We ran r²SCAN on Mg6Ni5 (Immm) and found that its bare Drude plasma energy is 4.34 eV, its lowest of the three principal unscreened plasma energies is 3.44 eV, its position of the lowest plasmon resonance is 14.09 eV, its plasmonic quality factor −ε1/ε2 at 633 nm is 0.76, its αs (opaque sample) is 35 % and its visible light transmittance of a 10 nm film is 40 %.